DFT results

At the ωB97X-D3(BJ) level, the gas-phase protolysis MoH2Cp2 + CH3CH2OH → MoH(CH3CH2O)Cp2 + H2 shows a molar activation entropy from infinitely separated reactants along the singlet reaction path at 1 bar and 298 K of -154.3 J/(mol K) and a change in zero-point energy on going from the free reactants to the singlet transition state of -14.0 kJ mol⁻¹.
According to r²SCAN+rVV10, a shorted capacitor of polar (Pca21) ZrO2 (001) between IrAl(110) electrodes (8 cation planes thick, CsCl-type IrAl strained to fit the film, abrupt single-domain model, polarization counted from cubic fluorite) (remark: this method missed its lab check; includes any change in the interface's bonding) has an electron barrier with polarization pointing away from the electrode minus that with it pointing toward the electrode of -0.39 eV and an effective screening length λ_eff of -0.029 Å.
At the r²SCAN + harmonic transition-state theory level, F migration by the interstitial mechanism in Mo2C in Pbcn (in the fastest direction, along [001]) (remark: not checked against measurements) shows a base-10 logarithm of the diffusivity D (m²/s) at 100 °C of -13.2, a base-10 logarithm of the diffusivity D (m²/s) at 400 °C of -10.5, a base-10 logarithm of the diffusivity D (m²/s) at 800 °C of -9.3, an activation energy for diffusion from the Arrhenius slope at 400 °C of 0.44 eV and a log₁₀ of the diffusivity prefactor in m²/s at 400 °C of -7.2.
At the r²SCAN+rVV10//rev-vdW-DF2 level, the reaction Mo(CH2CHCH2)Cp(CO)2* → Mo(CH2CHCH2)Cp(CO)* + CO* on Mo(321) precovered with 6.6 CO per nm² (A = 1.67 nm²) (remark: the same calculation in rev-vdW-DF2 missed its lab check on clean surfaces' barriers; the saddle has no imaginary mode on a rigid slab; the clean surface was searched harder than the layer; the saddle is mainly another motion than the bond's breaking) shows a ΔETS relative to the clean surface (gas-phase reference for both) of 2.17 eV.
According to RPBE//rev-vdW-DF2, CH₂CH₂I on Me-amd-precovered Ir(111) (2.5 Me-amd/nm²) (1.61 nm² cell, Me-amd: N,N'-dimethylacetamidinate) (remark: the same calculation in rev-vdW-DF2 missed its lab check on clean surfaces) has an E_f [CH₄(g)/HI(g)/H₂(g) reference] of 2.32 eV.
According to r²SCAN+rVV10, a C atom (in C4F5; bonded to 2 C, and to O of the surface) of reacted hexafluorobutadiene (split into C4F5 (on Hf and O) and F (on Hf)) on fluorine-terminated m-HfO₂(001) with a bridging F density of 7.6 nm⁻² (at a coverage of 0.95/nm²) (remark: one of several forms of this termination; the surface is metastable, as it has a lower form; other products may be lower) has a shortest C–C bond length of 1.34 Å, a max. C-C bond distance of 1.43 Å, a length of the C-O bond to the substrate of 1.38 Å and a vertical distance above the highest heavy atom of the adsorbate-free surface of 1.2 Å.
According to rev-vdW-DF2, the band of the O-H stretch of OH bonded to Si (one mode per cell) at the reacting site before the step O-Ru(C5H5)(CO)2* + H2O → O-Ru(OH)(CO)2* + CpH (earlier: RuCpEt(CO)2 binds at O-H and loses Et as C2H6) on α-cristobalite SiO2(101) with 4.9 single silanols per nm² (1.6 nm² cell) (remark: such values missed their lab check in r2SCAN+rVV10) has a harmonic normal-mode frequency of 3647 1/cm.
According to r²SCAN with HSE06 band edges, a substitutional bismuth impurity at the aluminum site in cubic Al3GaP4 in P-43m (ordered phase of the alloy) (remark: spin-orbit coupling matters here, and is left out) has a (2+/+) defect level above the top of the valence band of 0.67 eV, a (2+/+) defect level below the bottom of the conduction band of 1.63 eV, a (+/0) defect level above the top of the valence band of 1.30 eV and a (+/0) defect level below the bottom of the conduction band of 1.00 eV.
According to LAK on r²SCAN geometries, an O atom (bonded to 3 In at 2.07 to 2.23 Å) (the lower in coupling of 2 such) in amorphous In₂O₃ (pristine structure from quench run 6) (remark: such values missed their lab check; a learned potential made the glass) has a C_Q(¹⁷O) of 4.09 MHz.
At the ωB97M-V/C-PCM//B3LYP-D4 with no outer waters level, [Ga(H₂O)₆]³⁺(aq) + C₆H₁₅NO₃(aq) ⇌ [Ga(C₆H₁₅NO₃)(H₂O)₅]³⁺(aq) + H₂O (ligand, in any protonation state: triethanolamine) (remark: the same calculation in ωB97M-V/SMD missed its lab check) shows a log10 of the stability constant at 25 °C of 15.8.
According to r²SCAN ΔSCF on r²SCAN+rVV10 geometries, an N atom (bonded to 2 N, and to Ti of the surface) of intact adsorbed benzotriazole on hydroxylated anatase TiO2(001), with 4.7 terminal OH per nm² (coverage 0.78 per nm²) (remark: not checked against measurements; the real surface's full reconstruction is left out) has a core-level N 1s binding-energy shift (relative to N bonded to 2 N in gaseous benzotriazole) of 0.26 eV, an initial-state part of the N 1s shift (relative to N bonded to 2 N in gaseous benzotriazole) of 1.66 eV and a final-state (screening) part of the N 1s shift (relative to N bonded to 2 N in gaseous benzotriazole) of -1.40 eV.
According to RPBE, a near-interface Si dangling bond with two O and one Si back-bonds at SiO₂ on Si(111) (1.4 Å into the amorphous SiO2 from interface 1, total charge 0, reaction: Si• + HCl → Si-Cl + H) (remark: one path at one site in one model; the released atom ends up bonded, not free; more than one step, with one saddle converged; not checked against measurements) has a reverse activation energy of 1.32 eV.
According to RPBE-D3//r²SCAN+rVV10, O2 adsorbed on bare amorphous Al2O3 (coverage 0.90 per nm², intact) (remark: not checked against measurements; one small patch, and a learned potential made the glass) has an adsorption energy (negative if bound) of -0.15 eV.
According to LAK on r²SCAN geometries, a Zn atom (neighbours O at 1.94, 1.96 and 1.97 Å; H at 1.63 Å; nearest metal Zn at 2.73 Å; 1.63 Å from the defect) at interstitial H (charge -1; as H on metal; nearest metals Zn at 1.6 Å, Zn at 1.6 Å, Zn at 2.6 Å, Zn at 2.7 Å and Zn at 2.9 Å) in amorphous oxide of In and Zn in the atomic ratio 1:5 (remark: such values missed their lab check; a learned potential made the glass; the structure isn't a minimum in HSE06; usually not the lowest form at this charge; includes a lasting rearrangement of the glass) has an electric quadrupole interaction constant C_Q(⁶⁷Zn) of 20.5 MHz and a quadrupolar asymmetry of 0.70.
At the LAK on r²SCAN geometries level, an In atom (bonded to 5 O; 3.73 Å from the defect) at interstitial H (charge -1; as a hydroxyl; nearest metals Ga at 2.5 Å, Ga at 2.6 Å, In at 2.6 Å, Ga at 2.8 Å and In at 2.8 Å) in amorphous In-Ga oxide (In:Ga = 1:2) (remark: such values missed their lab check, which had only other elements; a learned potential made the glass; metals trap two of the electrons, and in HSE06 such forms are almost never as stable as charge +1; includes a lasting rearrangement of the glass) shows a C_Q (e²qQ/h) of ¹¹⁵In of 267 MHz.
At the r2SCAN meta-GGA level, C on Si's site next to Sc on Si's site in 4H-SiC in P63mc (4H polytype, charge -1, on the Si site with 4 C at 1.88 to 1.89 Å) (remark: such values missed their lab check) shows an initial-state Si 2p core-level shift (CLS) in binding energy vs. pristine bulk, mean over 2 atoms 4.1 Å from the defect centre of -0.50 eV and a Si 2p binding energy shift relative to defect-free bulk in the initial-state approximation (single atom 4.5 Å from the defect centre) of -0.37 eV.